When oxygen interstitial defect in amorphous In-Ga-Zn oxide of metal composition In:Ga:Zn = 1:1:2 (at a site where it sits at charge 0 as a peroxide ion, one O bonded to Ga at 1.97 and 2.05 Å, the other O to Ga at 1.92 Å and Zn at 1.95 Å, E_F at the CBM, referenced to ½O2) is calculated with r2SCAN meta-GGA (remark: a learned potential made the glass; not checked against measurements, and a related check on crystals missed; one site in one model; includes a lasting rearrangement of the glass), the formation energy (charge -2) is -0.93 eV.
When Ta at the Ti position in rhombohedral BaTiO3 (space group R3m) is calculated with HSE06 hybrid DFT, the distance from the Ta atom to its nearest neighbour, O (charge +1) is 1.93 Å, the displacement of the Ta atom from the lattice site (charge +1) is 0.13 Å, the distance from the Ta atom to its nearest neighbour, O (charge 0) is 1.94 Å and the displacement of the Ta atom from the lattice site (charge 0) is 0.13 Å.
We ran HSE06 hybrid DFT on Zr at the Si position paired with interstitial Cu in α-quartz SiO2 (charge 0, spin 1/2, about C1 symmetry, nucleus: Si with 4 O at 1.59 to 1.62 Å, 4.74 Å from the atom with the most spin) (remark: this charge is never the stable one; the isotropic part lacks core polarization) and found that its isotropic ²⁹Si hyperfine coupling a is -7.54 MHz and its axial ²⁹Si hyperfine coupling b (A∥ = a + 2b) is -0.40 MHz.
We ran harmonic transition-state theory on optB88-vdW//rev-vdW-DF2 on the reaction MoF6* + H* → MoF5* + HF* on Si-terminated Mo3Si(110) precovered with 14.8 H per nm² (1.35 nm² cell) (remark: the same calculation in rev-vdW-DF2 missed its lab check on clean surfaces' barriers; the layer rearranges into a higher form than its reference, and a lower one may exist; may be too fast, as any rise to the separated fragments isn't counted) and found that its log10 of the forward rate constant in s⁻¹ (200 °C, per site at unit coverages) is -7.8, its log10 of the forward rate constant in s⁻¹ (300 °C, per site at unit coverages) is -4.1 and its log10 of the forward rate constant in s⁻¹ (400 °C, per site at unit coverages) is -1.6.
When the reaction N-AlMe2* + NH2 → N-AlMe(NH2)* + Me (ligand's substitution by a radical; following N-H* + AlMe3 → N-AlMe2* + CH4; the grafted Al is bonded to one N and one NH2 of the surface) on AlN(10-10) with NH2 on every surface Al and H on every surface N, one per atom (0.93 nm² surface cell) is calculated with transition-state theory on HSE06-D3(BJ)//r2SCAN+rVV10 (remark: not checked against measurements), the log10 of the rate constant of crossing the barrier in s⁻¹ (from the adsorbed state, 300 °C) is 2.7 and the log10 of the rate constant of crossing the barrier in s⁻¹ (from the adsorbed state, 400 °C) is 4.2.
We ran HSE06 hybrid DFT on near-interfacial oxygen vacancy in the SiO2/Si(001) system (0.0 Å into the Si from interface 1, total charge 0, reaction: among the atoms of Si-Si + HCl, a step that breaks Si-Si and Cl-H and forms Si-H, Si-H and Si-Cl) (remark: one path at one site in one model; not checked against measurements) and found that its reaction energy (final less initial state) is 0.63 eV.
When interstitially incorporated La in amorphous Y2Si2O7 (charge state +3, averaged over cells) is calculated with r2SCAN+rVV10 on r2SCAN geometries (remark: not checked against measurements; a learned potential made the glass; a lower path may be missing), the barrier to migrate 10 Å from its lowest site is 4.12 eV.
When Mg-doped, O-deficient Pca2_1 HfO2 with Mg on 3.12% of cation sites and O vacancies on 1.56% (charge-compensating) plus 3.12% (uncompensated) of the O sites (stress-free, Hf31MgO61 SQS supercell, one configuration) is calculated with r2SCAN+rVV10, the mean Born effective charge of Mg is 2.39 e, the mean Born effective charge of Hf is 5.08 e and the mean Born effective charge of O is -2.62 e.
When vacancy-mediated migration of Sb in TiN (space group Fm-3m) (substitutional on the N site, paired with V_N) is calculated with optB86b-vdW on r2SCAN geometries (remark: not checked against measurements; activation energies built on it missed their lab check), the migration barrier (in all three dimensions) is 3.06 eV and the top of the highest hop in which the guest moves (above the lowest guest-vacancy pair) is 2.14 eV.
We ran rev-vdW-DF2 on the band of the torsion of OH bonded to Si (2 modes per cell) at the reacting site before the step O-H* + SiMe3(NMe2) → O-SiMe3* + HNMe2 on (111) face of silicon with one OH grafted onto each outermost silicon atom (cell area 1.2 nm²) (remark: not checked against measurements; an idealized termination; less sure, as it couples to atoms that were held) and found that its infrared intensity (per cell, field normal to the surface) is 0.1 km/mol.
When the gas-phase reaction C6H5NH2 + SiCl(OSiH3)3 → HCl + Si(OSiH3)3(NHC6H5) (second reactant: a molecular model of a chloride; surface modeled: silica) is calculated with ωB97X-D3(BJ), the reaction entropy at 298 K and 1 bar is -46.1 J/(mol K).
We ran LAK ΔSCF on r2SCAN geometries on an O atom (neighbours Zn at 1.98 Å (which has 4 O), In at 2.11 Å (5 O), In at 2.16 Å (5 O), In at 2.22 Å (5 O)) in a-InZnO (In:Zn = 2:1) (quenched, defect-free, sample ID 4) (remark: not checked against measurements; a learned potential made the glass) and found that its core-level O 1s binding-energy shift (relative to its element's mean in the defect-free film) is 0.58 eV.
When a single Mn adatom at an A step (with a square microfacet) of Pd(111) is calculated with RPBE (remark: the same calculation in r2SCAN+rVV10 missed its lab check on metal adatoms; the slab's magnetism may be an artefact), the adsorption energy at the step's foot, from the free atom (negative if bound) is -3.829 eV.
When an O atom (bonded to 1 In and 3 Zn; to 1 In and 2 Zn without the defect; 3.17 Å from the defect) at an O vacancy (charge +2; the missing O was bonded to 1 In and 3 Zn; nearest metals In at 1.9 Å, Zn at 2.2 Å, Zn at 2.6 Å, Zn at 3.0 Å and Zn at 3.3 Å) in a-InZnO (In:Zn = 1:1) is calculated with HSE06 on r2SCAN geometries (remark: such values missed their lab check; a learned potential made the glass; includes a lasting rearrangement of the glass; the sign means little, as η is near 1), the quadrupole coupling C_Q of ¹⁷O is -2.55 MHz.
When an F atom (in F2S; bonded to S; F-S 1.62 Å) of reacted SF4 (split into F2S (on Ni) and 2 × F (on Si)) on clean (010)-oriented NiSi surface (Pnma convention, b shorter than a and c) (adsorbate coverage of 0.89 per nm²) is calculated with r2SCAN ΔSCF on r2SCAN+rVV10 geometries (remark: its lab check passed, but had no case like this; the thin slab distorts; the surface is metastable, as it has a lower form; other products may be lower), the core-level F 1s binding energy (from the Fermi level, calibrated to one measured line) is 685.26 eV.
When Cl on O's site next to Nb on Zr's site in monoclinic ZrO2 (space group P21/c) (charge +1, spin 1/2, on the O site with 3 Zr at a mean 2.09 Å, about C1 symmetry, nucleus: O with 1 Nb at 2.10 Å and 3 Zr at 2.17 to 2.27 Å, 2.1 Å from the atom with the most spin) is calculated with HSE06 hybrid DFT, the principal ¹⁷O hyperfine value (smallest in size) is 1.10 MHz, the principal ¹⁷O hyperfine value (middle in size) is 1.83 MHz, the principal ¹⁷O hyperfine value (largest in size) is -9.67 MHz and the core-polarization part of the isotropic ¹⁷O hyperfine coupling is 1.25 MHz.
We ran LAK ΔSCF on r2SCAN geometries on a Ga atom (neighbours O at 1.83, 1.83, 1.86 and 1.97 Å; nearest metal Zn at 3.08 Å; 2.37 Å from the defect) at interstitial H (charge +1; as a hydroxyl; nearest metals Ga at 2.4 Å, Ga at 2.4 Å, Ga at 2.7 Å, In at 3.1 Å and Ga at 3.1 Å) in amorphous mixed oxide of indium, gallium and zinc in the atomic proportions 1:4:1 (remark: not checked against measurements; a learned potential made the glass; without the cell's charged background, about 0.2 eV higher per unit of positive charge) and found that its core-level Ga 2p binding-energy shift (relative to its element's mean in the defect-free film) is 0.39 eV.
When (V_O + Cl) near the interface of polar-oriented GaN with overlying SiO2 (interface 1 between GaN (Ga face, (0001)) and amorphous SiO2, 0.7 Å into the SiO2) is calculated with HISS (remark: one site in one model; shallow levels aren't counted; includes a wider rearrangement of the stack), the stable charge with the Fermi level at the VBM of GaN is 1 e and the stable charge with the Fermi level at the CBM of GaN is -1 e.
When Al at the In position paired with Mo at the In position in bixbyite In2O3 (charge +1, spin 1, on the In site with 6 O at a mean 2.18 Å and the In site with 6 O at a mean 2.19 Å, about C1 symmetry, nucleus: O with 1 Mo at 2.01 Å, 1 Al at 2.15 Å and 2 In at 2.25 to 2.28 Å, 2.01 Å from the atom with the most spin) is calculated with HSE06 hybrid DFT, the principal ¹⁷O hyperfine value (smallest in size) is 2.29 MHz, the principal ¹⁷O hyperfine value (middle in size) is -5.25 MHz, the principal ¹⁷O hyperfine value (largest in size) is 6.66 MHz and the core-polarization part of the isotropic ¹⁷O hyperfine coupling is 0.47 MHz.
We ran r2SCAN on r2SCAN+rVV10 geometries on intact adsorbed tBuNHNH2 on bare Cu(111) (coverage 1.14 per nm²) and found that its work function with the adsorbate is 3.05 eV.
When Al(CH3)2Cl on the Al/Cu-terminated (101) facet of the θ phase of CuAl2 is calculated with detailed balance with unit sticking on r2SCAN+rVV10//rev-vdW-DF2 (remark: the same calculation in rev-vdW-DF2 missed its lab check on binding energies), the log10 of the desorption rate constant in s⁻¹ (200 °C) is 1.8, the log10 of the desorption rate constant in s⁻¹ (300 °C) is 4.4 and the log10 of the desorption rate constant in s⁻¹ (400 °C) is 6.2.
When a Ga dangling bond with three N back-bonds and added OH near the Si3N4 interface on the polar faces of Al0.25Ga0.75N (depth 0.6 Å in Al0.25Ga0.75N from interface 1 between metal-polar (0001) Al0.25Ga0.75N and Si3N4) is calculated with HISS (remark: one site in one model; shallow levels aren't counted; a lower structure may be missing; the passivant also bonds to other atoms; the carrier is trapped on other atoms nearby; its depth differs with its charge), the stable charge with the Fermi level at the VBM of Al0.25Ga0.75N is 2 e and the stable charge with the Fermi level at the CBM of Al0.25Ga0.75N is 0.00 e.
When the gas-phase oxidative addition Ni(CO)3 + PH3 → NiH(PH2)(CO)3 is calculated with transition-state theory with Eckart tunneling on r2SCAN-D4//ωB97X-D3(BJ) (remark: the same calculation in ωB97M-V missed its lab check on rates; a far lower saddle may exist; may be far slower at low pressure), the log10 of the rate constant in cm³ molecule⁻¹ s⁻¹ (100 °C, high-pressure limit) is -26.6, the log10 of the rate constant in cm³ molecule⁻¹ s⁻¹ (200 °C, high-pressure limit) is -23.8, the log10 of the rate constant in cm³ molecule⁻¹ s⁻¹ (300 °C, high-pressure limit) is -21.9 and the log10 of the rate constant in cm³ molecule⁻¹ s⁻¹ (400 °C, high-pressure limit) is -20.5.
We ran r2SCAN+rVV10 on SiHMe3 adsorbed on amorphous Al2O3 with 7.2 F per nm² (coverage 0.90 per nm², intact) (remark: one small patch, and a learned potential made the glass; the surface is metastable, as it has a lower form) and found that its deformation energy of the surface is 0.22 eV, its deformation energy of the adsorbate is 0.11 eV, its interaction energy of the deformed adsorbate and surface is -1.24 eV and its nonlocal dispersion term of the adsorption energy is -0.26 eV.
We ran PBEsol on rescaled RPBE geometries on He bound to a monovacancy in Co (space group Fm-3m) (FM, He coordinated by 12 Co) (remark: not checked against measurements) and found that its binding energy of interstitial He to the vacancy (positive if they attract, without zero-point energy) is 2.48 eV and its binding energy of interstitial He to the vacancy (positive if they attract, with zero-point energy from RPBE) is 2.50 eV.
We ran PBEsol + Landauer transport on the N impurity in a Σ5(001) twist boundary of FCC Rh (interstitial impurity, 1.38 impurity atoms per nm²) (remark: the same calculation in r2SCAN missed its lab check on pure metals' clean boundaries; may not be converged) and found that its specific resistance added to the clean boundary's is 0.004 fΩ m².
When a short-circuited Ir(111)/Hf0.5Zr0.5O2(111)/Ir(111) capacitor with the film in the ferroelectric Pca2_1 phase (6 cation planes thick, ordered alloy, fcc Ir strained to fit the film, abrupt single-domain model, polarization counted from cubic fluorite, polarized from bottom to top, with one O vacancy just under cation plane 3 from the bottom (by its place in the cubic fluorite), on a site that is threefold in the bulk, one per 45 Å², neutral cell) is calculated with PBEsol with a finer k-mesh on r2SCAN+rVV10 geometries (remark: not checked against measurements; includes a local reversal of the film's polarization), the vacancy formation energy (relative to O2 at 0 K, uncorrected) is 5.47 eV.
When the reaction Ge-Se + H2S → Ge-SH + H-Se of one molecule with one Ge-Se bond in amorphous GeSe2 (at one 2.39 Å bond picked as typical, with the attacked Ge bonded to 4 Se, and the leaving Se to 2 Ge at an angle of 80° to the bond) is calculated with PBE0-D3(BJ) on r2SCAN+rVV10 geometries (remark: not checked against measurements; a learned potential made the glass), the energy of the molecule beside the bond before it reacts (relative to the free gas and the empty glass) is 0.20 eV.
We ran HSE06 on r2SCAN geometries on an O atom (bonded to 3 Zn; 3.19 Å from the defect) at interstitial H (charge -1; as H on metal; nearest metals Zn at 1.6 Å, Zn at 1.8 Å, Zn at 3.1 Å, Zn at 3.2 Å and Ga at 3.3 Å) in a-GaZnO (Ga:Zn = 1:5) (remark: such values missed their lab check; a learned potential made the glass; usually not the lowest form at this charge) and found that its quadrupole coupling C_Q of ¹⁷O is 5.15 MHz.
We ran one-shot HSE06 on r2SCAN+rVV10 orbitals and geometries on an isolated slab with 6 metal-atom layers built from bulk P42/nmc ZrO2 in the (101) orientation (indexed on a 3.6 × 3.6 × 5.2 Å cell, with 2 H2O taken up on each face, doped with 1 Al for Zr and 1 interstitial H per 45 Å² cell, dopants in the middle layers) (remark: not checked against measurements; the doped film is only metastable) and found that its solution energy (taking up corundum and H2O and giving off monoclinic ZrO2) is 1.194 eV per Al.
When an ordered monolayer of the sulfonic acid C12H26O3S (R-SO3H → RSO3* + ½ H2, R = dodecyl) on bare Ir(111) is calculated with optB88-vdW on rev-vdW-DF2 geometries (remark: not checked against measurements; a thicker slab probably binds a little more strongly; a small difference, which magnifies errors), the reaction energy per added molecule (on going from 3.93 to 4.49 per nm², negative if favourable) is -2.1 eV and the reaction energy per added molecule (on going from 4.49 to 5.24 per nm², negative if favourable) is -1.0 eV.
When B at the C position paired with Sc at the Si position in 4H-SiC (space group P63mc) (4H polytype, charge -1, spin 1/2, on the hexagonal site of C and the quasi-cubic site of Si, about Cs symmetry, nucleus: Si with 3 C at 1.88 to 1.89 Å and 1 B at 1.90 Å, 1.9 Å from the atom with the most spin, mean of 2 alike) is calculated with PBEsol on HSE06 geometries (remark: the isotropic part lacks core polarization), the isotropic ²⁹Si hyperfine coupling a is 21.4 MHz and the axial ²⁹Si hyperfine coupling b (A∥ = a + 2b) is 0.42 MHz.